Simulation summary

We ran DFT (PBEsol) on V randomly substituted for Rh in cubic Rh (space group Fm-3m) (12.0 per 100 lattice sites) and found that its smallest nearest-neighbour separation between vanadium atoms is 2.68 angstrom, its minimum V–Rh nearest-neighbor distance is 2.51 angstrom and its smallest nearest-neighbour separation between rhodium atoms is 2.57 angstrom.